Simulation summary

Formula; Symmetry; Method; Result
tetragonal AlGaLi2S4; I-4; r²SCAN + spin-orbit coupling; "valence spin splitting 0.00 meV; valence spin splitting coefficient α 0.05 eV Å; conduction spin splitting 0.00 meV"
rhombohedral HgAg2CaCl6; R3; r²SCAN + spin-orbit coupling; "valence spin splitting 0.00 meV; valence spin splitting coefficient α 0.07 eV Å; conduction spin splitting 0.00 meV"
orthorhombic NaYSe2O6; Pna21; r²SCAN + spin-orbit coupling; "valence spin splitting 0.00 meV; conduction spin splitting 20 meV"
triclinic C15H15FN4O2S2; P-1; r²SCAN + spin-orbit coupling; "valence spin splitting 0.00 meV; valence spin splitting coefficient α 0.00 eV Å; conduction spin splitting 0.00 meV; conduction spin splitting coefficient α 0.00 eV Å"
orthorhombic Sr2AsO4Br; Pbcm; r²SCAN + spin-orbit coupling; "valence spin splitting 0.00 meV; valence spin splitting coefficient α 0.00 eV Å; conduction spin splitting 0.00 meV; conduction spin splitting coefficient α 0.00 eV Å"
C14H12CdO7; Ima2; r²SCAN + spin-orbit coupling; "valence spin splitting 0.00 meV; conduction spin splitting 0.00 meV"
Au4PbP10; R3m; r²SCAN + spin-orbit coupling; "valence spin splitting 10 meV; valence spin splitting coefficient α 0.30 eV Å; conduction spin splitting 0.00 meV"
RbCuWS4; P21/m; r²SCAN + spin-orbit coupling; "valence spin splitting 0.00 meV; valence spin splitting coefficient α 0.00 eV Å; conduction spin splitting 0.00 meV; conduction spin splitting coefficient α 0.00 eV Å"
orthorhombic GaLaOS2; Pca21; r²SCAN + spin-orbit coupling; "valence spin splitting 0.00 meV; conduction spin splitting 0.00 meV"
monoclinic TaAgS3; P21/m; r²SCAN + spin-orbit coupling; "valence spin splitting 0.00 meV; valence spin splitting coefficient α 0.00 eV Å; conduction spin splitting 0.00 meV; conduction spin splitting coefficient α 0.00 eV Å"
ZrSiO4; I41/amd; r²SCAN + spin-orbit coupling; "valence spin splitting 0.00 meV; valence spin splitting coefficient α 0.00 eV Å; conduction spin splitting 0.00 meV; conduction spin splitting coefficient α 0.00 eV Å"
Cs2RbPaS4; P2/m; r²SCAN + spin-orbit coupling; "valence spin splitting 0.00 meV; valence spin splitting coefficient α 0.00 eV Å; conduction spin splitting 0.00 meV; conduction spin splitting coefficient α 0.00 eV Å"
triclinic In2ZnTe3S; P1; r²SCAN + spin-orbit coupling; "valence spin splitting 20 meV; valence spin splitting coefficient α 0.66 eV Å; conduction spin splitting 10 meV; conduction spin splitting coefficient α 0.56 eV Å"
orthorhombic GaK2I3; Immm; r²SCAN + spin-orbit coupling; "valence spin splitting 0.00 meV; valence spin splitting coefficient α 0.00 eV Å; conduction spin splitting 0.00 meV; conduction spin splitting coefficient α 0.00 eV Å"
monoclinic SnSr2Se2S2; P21/m; r²SCAN + spin-orbit coupling; "valence spin splitting 0.00 meV; valence spin splitting coefficient α 0.00 eV Å; conduction spin splitting 0.00 meV; conduction spin splitting coefficient α 0.00 eV Å"
monoclinic C6H6N6O3; P21/m; r²SCAN + spin-orbit coupling; "valence spin splitting 0.00 meV; valence spin splitting coefficient α 0.00 eV Å; conduction spin splitting 0.00 meV; conduction spin splitting coefficient α 0.00 eV Å"
triclinic Pt4PbSr4O11; P-1; r²SCAN + spin-orbit coupling; "valence spin splitting 0.00 meV; valence spin splitting coefficient α 0.00 eV Å; conduction spin splitting 0.00 meV; conduction spin splitting coefficient α 0.00 eV Å"
orthorhombic AuYCaTe2Se; Cmcm; r²SCAN + spin-orbit coupling; "valence spin splitting 0.00 meV; valence spin splitting coefficient α 0.00 eV Å; conduction spin splitting 0.00 meV; conduction spin splitting coefficient α 0.00 eV Å"
triclinic Li4B9S9; P-1; r²SCAN + spin-orbit coupling; "valence spin splitting 0.00 meV; valence spin splitting coefficient α 0.00 eV Å; conduction spin splitting 0.00 meV; conduction spin splitting coefficient α 0.00 eV Å"
monoclinic UAc2Sr3P6; C2/m; r²SCAN + spin-orbit coupling; "valence spin splitting 0.00 meV; valence spin splitting coefficient α 0.00 eV Å; conduction spin splitting 0.00 meV; conduction spin splitting coefficient α 0.00 eV Å"
KNbI3Cl3; R3m; r²SCAN + spin-orbit coupling; "valence spin splitting 0.00 meV; valence spin splitting coefficient α 0.07 eV Å; conduction spin splitting 0.00 meV; conduction spin splitting coefficient α 0.06 eV Å"
rhombohedral Al3TlCs2F12; R-3m; r²SCAN + spin-orbit coupling; "valence spin splitting 0.00 meV; valence spin splitting coefficient α 0.00 eV Å; conduction spin splitting 0.00 meV; conduction spin splitting coefficient α 0.00 eV Å"
CsGa(SeO3)2; C2/m; r²SCAN + spin-orbit coupling; "valence spin splitting 0.00 meV; valence spin splitting coefficient α 0.00 eV Å; conduction spin splitting 0.00 meV; conduction spin splitting coefficient α 0.00 eV Å"
KAgCrO4; P21/m; r²SCAN + spin-orbit coupling; "valence spin splitting 0.00 meV; valence spin splitting coefficient α 0.00 eV Å; conduction spin splitting 0.00 meV; conduction spin splitting coefficient α 0.00 eV Å"